Calculated properties

Tc on Al's site in α-Al2O3 (space group R-3c) (charge 0, spin 1, about C1 symmetry, nucleus: Al with 6 O at 1.85 to 1.99 Å, 3.53 Å from the atom with the most spin) was studied in PBEsol on HSE06 geometries (remark: the isotropic part lacks core polarization), where its isotropic ²⁷Al hyperfine coupling a equals 8.67 MHz and its axial ²⁷Al hyperfine coupling b (A∥ = a + 2b) equals 0.92 MHz.